Simulation summary

At the PBE0-D3(BJ)/SMD//B3LYP-D4 with no outer waters level, [MoO₄]2- + C₃H₄O₄ = [MoO₃(C₃H₂O₄)(H₂O)]2- (aqueous) (ligand, in any protonation state: malonate) (remark: not checked against measurements, and ωB97M-V/SMD's mean absolute error on binding constants is 8.1 log units) shows a log_10 K (25 °C) of 3.6.

According to ωB97M-V/SMD//B3LYP-D4 with no outer waters, the aqueous conversion of [ZnF2(H2O)4] (octahedral, singlet) to [ZnF2(H2O)2] (tetrahedral, singlet) (balanced by liquid water) (remark: not checked against measurements) has a standard free energy change ΔG° at 25 °C of -6.1 kJ/mol.

At the ωB97M-V/SMD//B3LYP-D4 with 12 explicit outer waters level, the loss of H⁺ from [GaCl(H₂O)₅]²⁺ to form [GaCl(OH)(H₂O)₄]⁺ in aqueous solution (remark: this method missed its lab check; the method's mean absolute error on like measurements is 1.6 log units) shows a pKa (25 °C) of 2.3 and a standard Gibbs energy of reaction (ΔrG°) at 25 °C of 13.1 kJ/mol.

According to HSE06 on r2SCAN geometries, an H atom (neighbours Ga at 1.58 Å (which has 3 O), In at 2.20 Å (5 O); nearest O at 2.50 and 2.71 Å) at an O vacancy holding two H (charge +2; as one H on metal and a hydroxyl; the missing O was bonded to 1 In and 2 Ga; nearest metals Ga at 1.7 Å, Ga at 2.2 Å, In at 2.4 Å, In at 3.2 Å and Ga at 3.4 Å) in amorphous InGaO_x (In/Ga = 3/1) (remark: such values missed their lab check, which had only other elements; a learned potential made the glass; includes a lasting rearrangement of the glass) has a ²H quadrupole coupling C_Q (eQV_zz/h) of 0.070 MHz and a quadrupole asymmetry parameter η of 0.11.

At the LAK on r2SCAN geometries level, an O atom (neighbours Ga at 1.88 Å (which has 4 O), Zn at 2.06 Å (4 O), In at 2.11 Å (5 O); 2.51 Å from the defect) at an O vacancy holding two H (charge +1; as two H on metals; the missing O was bonded to 1 Ga and 2 Zn; nearest metals Ga at 1.9 Å, Zn at 2.0 Å, Zn at 2.2 Å, Zn at 3.2 Å and Ga at 3.3 Å) in a-InGaZnO (In:Ga:Zn = 1:1:2) (remark: a learned potential made the glass; the structure isn't a minimum in HSE06; this form is never the stable one in HSE06) shows an oxygen-17 isotropic hyperfine coupling (HFC) of -13.1 MHz, a principal value of A(¹⁷O) with the smallest magnitude of 0.0 MHz, an intermediate-magnitude principal value of the ¹⁷O hyperfine tensor of 0.4 MHz and a largest-magnitude principal component of the oxygen-17 hyperfine interaction of -39.7 MHz.

At the scalar-relativistic LDA level, a two-atom system of uncharged Cl and Sb in free space (lowest-energy state found, with respect to the isolated atoms) (remark: not checked against measurements) shows an interaction energy ΔE_int at 0.25 Å of 9052.7 eV, an interaction energy ΔE_int at 0.3 Å of 6041.7 eV, an interaction energy ΔE_int at 0.35 Å of 4106.0 eV, an interaction energy ΔE_int at 0.4 Å of 2879.2 eV, an interaction energy ΔE_int at 0.45 Å of 2088.7 eV and an interaction energy ΔE_int at 0.5 Å of 1559.5 eV.

At the r2SCAN on HSE06 geometries level, a Co_Hf center in baddeleyite-type HfO₂ (charge +2, spin 3/2, about C1 symmetry, nucleus: O with 3 Hf at 2.13 to 2.20 Å, 2.9 Å from the atom with the most spin) (remark: a lower, rearranged state exists; the ground state is unsure; in a test radical the isotropic part was over 25% off the all-electron value) shows an isotropic ¹⁷O HFCC of -29.2 MHz and a uniaxial hyperfine constant b of the oxygen-17 nucleus (A∥ = a + 2b) of -35.6 MHz.

According to B2GP-PLYP-D3(BJ)//ωB97X-D3(BJ), gaseous PH2(OtBu) (name: (tert-butoxy)phosphine) (remark: not checked against measurements) has a first vertical ionization energy of 9.38 eV and an adiabatic ionization energy of 8.26 eV.

According to r2SCAN+rVV10 on rescaled rev-vdW-DF2 geometries, Ga in place of one Pt atom 1.0 Å below the Si-terminated PtSi(011) surface (axes b < a < c, Ga relaxes off the site) (remark: the same calculation in rev-vdW-DF2 missed its lab check on pure metals) has a ΔE_sub (Ga from GaH₃(g) − 3/2 H₂(g), Pt to Pt(s)) of 0.01 eV and an impurity segregation energy, E(this site) − E(same site type 4.0 Å deep) of -1.20 eV.

According to DFT (r2SCAN), an In atom (neighbours O at 2.08, 2.10, 2.13 and 2.20 Å; nearest metal Ga at 3.16 Å; 2.15 Å from the defect) at an O vacancy (charge +1; the missing O was bonded to 1 In and 2 Ga; nearest metals Ga at 1.7 Å, In at 2.1 Å, Ga at 2.5 Å, In at 3.1 Å and Ga at 3.6 Å) in amorphous InGaO_x (In/Ga = 1/2) (remark: a learned potential made the glass; this form is never the stable one in HSE06) has an atomic s spin population ρs in the PAW sphere of 0.047 electrons, an α minus β p-electron population in the atom's PAW sphere of 0.043 electrons and a l = 2 spin population in the atom's PAW augmentation sphere of 0.010 electrons.

At the HSE06 on r2SCAN geometries level, 3C-SiC (F-43m) with Sn on 3.12% of the Si sites (1.5×10²¹ cm⁻³) (periodic array of neutral dopants, at the undoped r2SCAN lattice, no spin-orbit coupling) (remark: this method missed its lab check) shows a calculated shift in bandgap energy from the undoped to the doped crystal (host-like band edges) of -0.005 eV.

According to PBE0-D3(BJ)//ωB97X-D3(BJ), the unimolecular decomposition of RhF(CO)₂(g) to Rh(CO)₂(g) and F(g) (remark: not checked against measurements) has a bond dissociation energy at 0 K of 4.30 eV.

At the DFT (r2SCAN) level, a Zn atom (bonded to 3 O; to 4 O without the defect; 1.52 Å from the defect) at an O vacancy (charge 0; the missing O was bonded to 1 Ga and 3 Zn; nearest metals Zn at 1.5 Å, Ga at 1.7 Å, Zn at 2.0 Å, Zn at 3.1 Å and Zn at 3.2 Å) in amorphous GaZnO_x (Ga/Zn = 1/2) (remark: not checked against measurements; a learned potential made the glass; with the core hole its sign may differ) shows an initial-state Zn 1s core-level shift (CLS) from the mean Zn binding energy in the defect-free film of 0.63 eV and a change in the atom's initial-state Zn 1s binding energy on introducing the defect of 0.40 eV.

At the r2SCAN ΔSCF on r2SCAN+rVV10 geometries level, a C atom (bonded to 3 H and F) of intact adsorbed CH3F on clean (100) surface of silicon with p(2×2) ordering of buckled dimers (surface coverage 0.85 nm⁻²) (remark: not checked against measurements; less sure, as electrons probably drifted into a level that the hole pulls down) shows a C 1s CLS (reference: C bonded to 3 H and F in CH₃F gas) of -1.22 eV and a final-state (screening) part of the C 1s shift (relative to C bonded to 3 H and F in gaseous CH3F) of -2.87 eV.

According to HSE06 on r2SCAN geometries, an In atom (with a share of the trapped electrons; neighbours O at 2.03, 2.13, 2.44 and 2.56 Å; nearest metal In at 2.98 Å; 3.06 Å from the defect) at interstitial H (charge -1; as a hydroxyl; nearest metals Zn at 2.4 Å, Zn at 2.4 Å, Zn at 2.4 Å, Zn at 2.9 Å and Zn at 3.0 Å) in amorphous-phase InGaZnO₄ (remark: such values missed their lab check, which had only other elements; a learned potential made the glass; metals trap two of the electrons, and in HSE06 such forms are almost never as stable as charge +1; includes a lasting rearrangement of the glass; the sign means little, as η is near 1) has a ¹¹⁵In quadrupole coupling C_Q (eQV_zz/h) of -437 MHz and a quadrupole asymmetry parameter η of 0.93.

At the ωB97X-D3(BJ) level, the addition reaction RuOF₄ + NH₃ → Ru(NH₂)(OH)F₄ in the gas phase shows an atomic charge of Ru in the first reactant from Hirshfeld population analysis of 1.00 e, a length of the hydrogen–nitrogen bond that reacts in the second reactant of 1.01 angstrom and a H-N Mayer BO (reacting bond, reactant 2) of 1.00.

At the transition-state theory on r2SCAN+rVV10 level, one Ne atom in vitreous SiO₂ (diffusion bottleneck of a single cell, in an Si7O7 ring, centered 2.05 Å from the closest atom of the guest-free glass, closest contact d(Ne–O) = 2.49 Å) (remark: not checked against measurements; a learned potential made the glass; uncertain by an order of magnitude or more) shows a cell-specific log10 permeability (mol/(m s Pa), dilute gas, T = 25 °C) of -18.1, a cell-specific log10 permeability (mol/(m s Pa), dilute gas, T = 200 °C) of -16.5, a cell-specific log10 permeability (mol/(m s Pa), dilute gas, T = 400 °C) of -15.6 and a cell-specific log10 permeability (mol/(m s Pa), dilute gas, T = 900 °C) of -14.7.

At the r2SCAN+rVV10 level, a shorted capacitor of wurtzite AlN (0001) between VO2-ended SrVO3(001) electrodes (8 cation planes thick, cubic perovskite SrVO3 strained to fit the film, abrupt single-domain model, planes counted from the interface that the polarization points away from) (remark: not checked against measurements; an electrode reconstructed) shows a Bader charge averaged over the cations in cation plane 1 of 2.39 e, a Bader charge averaged over the cations in cation plane 2 of 2.40 e, a Bader charge averaged over the cations in cation plane 3 of 2.40 e, a Bader charge averaged over the cations in cation plane 4 of 2.40 e, a Bader charge averaged over the cations in cation plane 5 of 2.40 e and a Bader charge averaged over the cations in cation plane 6 of 2.40 e.

At the HSE06 ΔSCF level, a Ga atom (bonded to 4 O at 1.79 to 1.89 Å; 2.5 Å from the defect's centre; 0.7 Å into the amorphous In3GaZn2O8 from the interface) at an O vacancy with added H (charge +3; 2.2 Å into the amorphous In3GaZn2O8 from the interface) in a stack of amorphous Al2O3 on amorphous In3GaZn2O8 (remark: atoms' shifts narrowly missed their lab check; one small model of the interface; includes a wider rearrangement of the stack; atoms move off their sites; the passivant doesn't stay bonded at the defect) shows a ΔEB(Ga 2p) referenced to the average line position inside the a-In₃GaZn₂O₈ layer without the defect of 0.26 eV.

According to transition-state theory on optB88-vdW//r2SCAN+rVV10, (cyclopentadienyl)tris(dimethylamido)hafnium adsorbed on a full inhibitor layer of ethanethiol (bound by EtSH → C2H5S* + ½ H2; 6.3 per nm²) on bare Ru(0001) (1.57 nm² cell) (remark: not checked against measurements; with estimated vibrations) has a lg(k_des/s⁻¹), molecular desorption, T = 150 °C of 10.8 and a lg(k_des/s⁻¹), molecular desorption, T = 250 °C of 12.4.

According to ωB97M(2)//PBE0-D3(BJ), the gas-phase reaction SiH3OCH(CH3)2 → SiHOCH(CH3)2 + H2 (remark: the same calculation in ωB97M-V missed its lab check on main-group barriers) has a ΔH‡(298 K), single step of 271.8 kJ/mol.

At the ωB97M(2)//PBE0-D3(BJ) level, the gas-phase reaction B(OiPr)3 → BH(OiPr)2 + Me2CO (remark: not checked against measurements) shows a one-step activation enthalpy at 298 K of 276.1 kJ/mol.

According to rev-vdW-DF2//PBE0-D3(BJ), the gas-phase reaction Al(CH3CH(CH2)CH3)3 → Al(CH3CH(CH2)CH3) + CH3CH(CH3)CH2CH2CH(CH3)CH3 (remark: not checked against measurements) has an enthalpy of reaction at 298 K of 125.1 kJ/mol.

At the r2SCAN on r2SCAN+rVV10 geometries level, one CO molecule in hydrogenated amorphous silicon carbide (a-SiC:H, 42 at.% H, Si₄₀C₄₄H₆₀ cell) (at the bottleneck of one simulation cell, centered 1.62 Å from the nearest atom of the unperturbed glass, shortest guest–host contact O···H 2.02 Å) (remark: not checked against measurements; the glass is a bond-switching model; for the intact gas, which may also react with the glass) shows an activation energy of permeability (peak of the lowest-barrier path across the glass, gas-phase reference) of 1.24 eV and an overall diffusion barrier along the optimal minimum-energy path (MEP) through the glass, referenced to the lowest-energy site of 1.06 eV.